Computed values

Formula; Symmetry; Theory; Bulk modulus [GPa]
tetragonal HfAgSi₂; P4/nmm; hybrid DFT (HSE06); 129